First-principles data

r²SCAN predicts that the (1 0 0) surface of Ga5 Rh1 in I4/mcm, no. 140 has a surface energy of 0.95 J/m².